crystal & system & theory & remark & loss of lattice thermal conductivity (LTC) at room temperature [%] & extra thermal resistivity at room temperature [m K/kW] \\
\hline
4H-SiC & In_C, 4H polytype, C(h) site, q = -1, no phonon-carrier scattering, defect concentration 1×10²⁰ cm⁻³, directionally averaged & r2SCAN + T-matrix and Boltzmann transport & this method missed its lab check on dopants that give free carriers; the defect's scattering is probably a little low & 67 & 4.8 \\